Crystal  Space group  Case  Functional  Remark  Work function φ [eV]  observed
(010)-oriented orthorhombic Mg₂Cu surface  Fddd, no. 70  8.9 Å film  optB88-vdW  -  3.37  -
(110)-oriented cubic Ta₂VFe surface  Fm-3m, no. 225  6.5 Å film  r2SCAN  -  4.68  -
(0001)-oriented rhombohedral Co₃Al₄ surface  R-3m, no. 166  19.2 Å film  PBEsol  -  4.50  -
(100)-oriented monoclinic Ca₂Rh₂Sb surface  C2/c, no. 15  19.2 Å film  optPBE-vdW  -  3.53  -
(11-20)-oriented trigonal Nb₂Ru surface  P-3m1, no. 164  9.0 Å film  MS-PBEl  -  4.32  -
(100)-oriented tetragonal BaPdP surface  I4₁md, no. 109  8.7 Å film  r2SCAN  -  2.66  -
(100)-oriented orthorhombic MoPt₂ surface  Immm, no. 71  6.9 Å film  HSE06  -  4.91  -
(010)-oriented monoclinic RuBiSb surface  P2₁/c, no. 14  10.2 Å film  r2SCAN  -  4.56  -
(001)-oriented tetragonal HfAgZn surface  P4/nmm, no. 129  10.7 Å film  LDA  -  4.44  -
(110)-oriented cubic MgScRhZn surface  F-43m, no. 216  9.0 Å film  r2SCAN  -  3.54  -
ZrIrAs  Imm2  (100) surface, 6.2 Å film  PBEsol  -  4.24  -
(10-10)-oriented hexagonal Sc₂SnN surface  P6₃/mmc, no. 194  14.1 Å film  optB88-vdW  -  3.42  -
(110)-oriented tetragonal Ir₄Rh₅Ni surface  P4/mmm, no. 123  7.6 Å film  HSE06  doubtful  5.13  -
(100)-oriented tetragonal vanadium(IV) oxide surface  I4/m, no. 87  15.0 Å film  r2SCAN  -  5.98  VO2 (P21/c): work function = 4.81 eV
(100)-oriented tetragonal BaMg₂PtAu surface  I4mm, no. 107  6.6 Å film  PBEsol  doubtful  3.38  -
Mg2Au4CuSn  R-3m  (10-10) surface, 6.6 Å film  vdW-DF2  -  4.54  -
(100)-oriented monoclinic Fe₄Pt₂Pd₃ surface  C2/m, no. 12  8.0 Å film  r2SCAN+rVV10  -  4.48  -
(110)-oriented tetragonal Pt₃AuZn₄ surface  P4/mmm, no. 123  8.1 Å film  HSE06  -  4.70  -
CaAuBi2  I4/mmm  (100) surface, 7.0 Å film  PBEsol  -  3.84  -
LaYZn2In2  P-3m1  (11-20) surface, 4.6 Å film  r2SCAN+rVV10+SOC  -  3.84  -
(110)-oriented tetragonal CaLa₅ surface  P4/mmm, no. 123  10.3 Å film  r2SCAN  -  2.75  -
Y4Ag  I4/mmm  (101) surface, 10.4 Å film  WC  -  2.27  -
CaPd2Sn  -  (001) film, about 11 Å thick (on the ordered crystal's own axes), with Cd for the outermost Ca  r2SCAN  -  4.32  -
(100)-oriented tetragonal Ca₂Pt₂Pd₂P₃ surface  I-4m2, no. 119  6.1 Å film  optB88-vdW  -  4.36  -
(110)-oriented orthorhombic La₂CoPtGe₄ surface  Amm2, no. 38  4.6 Å film  HSE06  -  3.66  -
(001)-oriented tetragonal MnAlSi surface  P4/nmm, no. 129  11.4 Å film  LDA  -  4.75  -
(10-10)-oriented trigonal Ir₅Pd surface  P-3m1, no. 164  7.0 Å film  r2SCAN  -  5.20  -
(110)-oriented orthorhombic NbRh surface  Pmma, no. 51  7.8 Å film  HSE06  -  3.95  -
(100)-oriented tetragonal antiperovskite Cr₃NAs surface  -  10.5 Å film  PBEsol  doubtful: the cells may be in different spin or electronic states, so their differences needn't come from the stated change  3.63  -
(010)-oriented monoclinic YSc₅S₆ surface  C2/m, no. 12  5.5 Å film  HSE06  -  2.75  -
(001)-oriented tetragonal RhAg₈ surface  I4/mmm, no. 139  4.1 Å film  vdW-DF-C09  -  4.56  -
BaRu₂As₂  -  (101)-oriented film, about 8 Å thick (on the ordered crystal's own axes), with Sb for the outermost As  BLYP  -  4.07  -